KAg3S2 in Fd-3m, #227; r2SCAN+rVV10; volume 22.6 Å³/atom
Cs5Fe2P4 in C2, #5; r²SCAN; volume 34.8 Å³/atom